Computed values

[PBEsol] trigonal FeCoPt in P3m1, #156 (remark: doubtful): mean density of states in a window of roughly ±0.2 eV centred on E_F = 1.187 states/eV per atom, spin polarization ratio near the Fermi energy = -65.03 %, largest atomic spin magnetic moment = 2.694 μB
[rev-vdW-DF2] orthorhombic SnSi₂ in Imm2, #44, +1.12% shear strain between [010] and [001] (remark: doubtful: the k-points may have missed a band edge, or a crossing of bands): average electron effective mass = 0.22 m_0
[PBEsol] monoclinic Te₂P₂O₉ in Cc, #9, +0.5% uniaxial strain along [100] (remark: doubtful): average electron effective mass = 2.26 m_0
[PBEsol] CuNi2O3 in C2/m: total magnetic moment per atom = 0.06 μB per atom